Formula  Symmetry  Method  Volume [Å³ per atom]
Zr2TaS6  C2/m  r2SCAN+D3(BJ)  21.5
Ag2GaBO4  I-4  MACE-MPA-0 (machine-learned potential)  11.7
Cd2Mg2SeTe3  Amm2  DFT-LDA  30.8
Hg3Se4Sn  I-42m  PET-OMAD-S (machine-learned potential)  30.7
Mo2TaTiW2  I4/mmm  r2SCAN meta-GGA  16.0
Hf5SSe8Te  Cm  PET-MAD-S 1.6+D3(BJ) (machine-learned potential)  25.4
CdHg2Se5Zn2  Imm2  r2SCAN+rVV10  26.1
Ac4AsCd4O4P3  I4mm  DFT (PBEsol)  20.7
AlGa3O16Sb4  C2  SevenNet-l3i5 (machine-learned potential)  10.9
CuInSnSe4  I-4  DFT (PBEsol)  25.7
Co2In3AgCu4  Amm2  DFT (PBEsol)  14.9
Ba3Cl4EuH4  I4mm  DFT (PBEsol)  21.1
Mo3Pt4W  Fmm2  DFT (PBEsol)  14.9
HgMgSe2Te2Zn2  C2  r2SCAN meta-GGA  28.2
Sc4Se3Si  I4/mmm  SevenNet-0 (machine-learned potential)  20.9
S2Sn  Fm-3m  MS1  22.3